First-principles data

Bi2Se3 monolayer/As (0001) interface
functional: r2SCAN+rVV10
Wad (unrelaxed): 0.273 J/m^2
interfacial separation d_int: 3.259 Å
contact work function: 4.251 eV
vacuum-level shift ΔE_vac upon sheet adsorption: 0.451 eV

Ta(110) on CaO(001) (rock salt structure)
functional: r2SCAN+rVV10 with HSE06 band edges
barrier height ΦBn: 1.19 eV

Ag2SiO3 (010) (P2_12_12_1)/Cs2P3 (001) (Fmmm)
functional: r2SCAN+rVV10 with HSE06 band edges
valence-band offset (Ag2SiO3 minus Cs2P3): -1.79 eV
conduction-band offset (Ag2SiO3 minus Cs2P3): -1.15 eV

RhTe on 6H-SiC(0001)
functional: r2SCAN with HSE06 band edges
remark: this method failed its lab check
barrier height ΦBn: 1.41 eV
barrier height ΦBp: 1.50 eV

ZnSnAs2 (100) (I-42d)/CdS (100) (F-43m), fit 2
functional: r2SCAN+rVV10
remark: not checked against measurements
valence-band offset (ZnSnAs2 minus CdS): 1.03 eV
conduction-band offset (ZnSnAs2 minus CdS): -0.21 eV

IrF3 (10-14) (R-3c) on AlSb (110) (F-43m)
functional: r2SCAN+rVV10
work of separation (WoS): 2.67 J/m^2
shortest interatomic distance across the interface: 1.77 Å
interface dipole potential step ΔV: 1.69 eV

interface between Cu (111) and Al2SiO5 (001)
functional: r2SCAN+rVV10
remark: this method failed a lab check: a work of adhesion's change between two substrates
interfacial cleavage energy: 0.81 J/m^2
effective work of adhesion min(W_sep, 2γ_metal): 0.81 J/m^2
contact angle (CA): 124 degrees

GdInO3 (10-10) (P6_3cm) on InI (001) (Cmcm)
functional: r2SCAN+rVV10
work of separation (WoS): 0.79 J/m^2
shortest interatomic distance across the interface: 2.14 Å
interface dipole potential step ΔV: -1.51 eV

Ag3Sb/diamond (001)
functional: r2SCAN with HSE06 band edges
remark: this method failed its lab check
barrier height ΦBn: 4.13 eV
barrier height ΦBp: 1.17 eV

In (110) (I4/mmm) on LaZn (100) (Pm-3m)
functional: r2SCAN+rVV10
work of separation (WoS): 1.96 J/m^2
shortest interatomic distance across the interface: 2.84 Å
Φ(In) − Φ(LaZn): 0.05 eV

ScAl3 (100) (Pm-3m) on top of CaTe (100) (Fm-3m)
functional: r2SCAN+rVV10 with HSE06 band edges
remark: this method failed a lab check: a barrier's change between two metals on one substrate
barrier height ΦBn: 0.42 eV
barrier height ΦBp: 1.61 eV

FeNi (001) (P4/mmm) on BaTiO3 (100) (P4mm)
functional: r2SCAN+rVV10
shortest interatomic distance across the interface: 1.95 Å
interface dipole potential step ΔV: 0.05 eV

I-42d CdSnP2(110) on P-4m2 AlInP2(100) [zincblende (110)]
functional: r2SCAN+rVV10 with dielectric-dependent hybrid r2SCAN band edges
remark: not checked against measurements
valence-band offset (CdSnP2 minus AlInP2): 0.33 eV
conduction-band offset (CdSnP2 minus AlInP2): -0.75 eV

Au(001) on SnO2(110) (rutile structure)
functional: r2SCAN+rVV10
equilibrium interface separation deq: 1.82 Å

Fd-3m MgCu2(110) on I-42d AgAlTe2(101)
functional: r2SCAN+rVV10 with HSE06 band edges
remark: this method failed a lab check: a barrier's change between two metals on one substrate
barrier height ΦBn: 0.86 eV
barrier height ΦBp: 1.11 eV

Pd (111) (Fm-3m) on top of ZnS (0001)A (P6_3mc) [4H polytype]
functional: r2SCAN+rVV10 with HSE06 band edges
remark: this method failed a lab check: a barrier's change between two metals on one substrate
barrier height ΦBn: 1.99 eV
barrier height ΦBp: 1.46 eV
experiment: Pd on ZnS: Schottky barrier for electrons = 1.87 eV (300 K, n-type, highest reported value)

MnTiO3 (10-14) (R-3)/CdSe (110) (F-43m)
functional: r2SCAN+rVV10 with HSE06 band edges
valence-band offset (MnTiO3 minus CdSe): -0.52 eV
conduction-band offset (MnTiO3 minus CdSe): 1.44 eV

ZnCl2 (010) (Pna2_1) on Sc2O2S (0001) (P6_3/mmc)
functional: r2SCAN+rVV10
work of separation (WoS): 0.48 J/m^2
shortest interatomic distance across the interface: 1.98 Å
interface dipole potential step ΔV: 1.71 eV

S replacing N at the interface between Al0.25Ga0.75N and the GaN(0001) substrate, 2.85×10¹⁴ per cm²
functional: r²SCAN
interfacial segregation energy relative to bulk GaN: 0.01 eV
interfacial segregation energy relative to bulk Al0.25Ga0.75N: -0.17 eV
impurity transfer energy from bulk GaN to bulk Al0.25Ga0.75N: 0.18 eV

B in place of Si at the interface of WSi2(110) on Si(111), 1.95×10¹⁴ per cm²
functional: r²SCAN
remark: a lone dopant may differ; an idealized interface; this method failed its lab check
n-type Schottky barrier ΦBn: 0.65 eV
barrier height for hole injection from the contact: 0.13 eV

MnPt (110) (P4/mmm) on top of ZnS (10-10) (P6_3mc) [4H polytype]
functional: r2SCAN+rVV10 with HSE06 band edges
remark: this method failed a lab check: a barrier's change between two metals on one substrate
barrier height ΦBn: 1.50 eV
barrier height ΦBp: 1.94 eV

Fm-3m CaSe(100) on P42/mnm MgF2(100)
functional: r2SCAN+rVV10 with HSE06 band edges
valence-band offset (CaSe minus MgF2): 6.18 eV
conduction-band offset (CaSe minus MgF2): -0.61 eV

CoZn on amorphous ZrO2
functional: r²SCAN
remark: a learned potential made the glass; this method failed a lab check: effective work function on HfO₂
gate electrode EWF: 3.828 eV

crystalline Zr3NbC4 on amorphous ZrO2
functional: r²SCAN
remark: a learned potential made the glass
vacuum work function of the separated metal slab: 3.313 eV
W_sep (unrelaxed): 1.946 J/m^2

HfO2 with a crystalline NiRu metal gate, with 7 O/nm² at the interface
functional: r²SCAN
remark: a learned potential made the glass
vacuum work function of the separated metal slab: 6.053 eV
W_sep (unrelaxed): 1.774 J/m^2

Ta2Te3 (20-1) (C2/m) on top of AlGa3N4 (010) (Cm) [wurtzite (11-20)]
functional: r2SCAN+rVV10 with HSE06 band edges
remark: this method failed a lab check: a barrier's change between two metals on one substrate
barrier height ΦBn: 2.16 eV
barrier height ΦBp: 1.57 eV

Fm-3m YH2(111) on Fm-3m SrF2(111)
functional: r2SCAN+rVV10
remark: this method failed a lab check: work of separation
work of separation (WoS): 0.38 J/m^2

SiGe (110) (F-43m) on AgGaS2 (101) (I-42d)
functional: r2SCAN+rVV10
work of separation (WoS): 1.23 J/m^2
shortest interatomic distance across the interface: 2.24 Å
interface dipole potential step ΔV: 0.07 eV

ZrO2 with a crystalline Zr3TiN4 metal gate, with 7 O/nm² at the interface
functional: r²SCAN
remark: a learned potential made the glass
vacuum work function of the separated metal slab: 5.010 eV

ScAlN2 (010) (Pmc2_1) on NiSi (001) (Pnma)
functional: r2SCAN+rVV10
remark: this method missed its lab check
static dielectric constant κ of the film's parent bulk crystal perpendicular to the interface: 9.84
ion-clamped dielectric constant of the film's bulk crystal perpendicular to the film plane: 5.24

CaZrO3/Sr0.5Ba0.5TiO3 heterostructure, (001) orientation, at the in-plane lattice constant of CaZrO3
functional: a dielectric-dependent hybrid + spin-orbit coupling
remark: this method failed a lab check: barrier for electrons
conduction-band offset (Sr0.5Ba0.5TiO3 minus CaZrO3): -2.138 eV

NiSi0.5Ge0.5(10-1)//Si0.5Ge0.5(111) interface, N on Ge/Si site, 1.88×10¹⁴ per cm²
functional: HSE06
remark: another sort of site lies lower; a nearly equal site gives another shift; a coarse k-mesh; an idealized interface; the same calculation in r2SCAN failed its lab check
dopant-induced shift of the electron Schottky barrier: -0.07 eV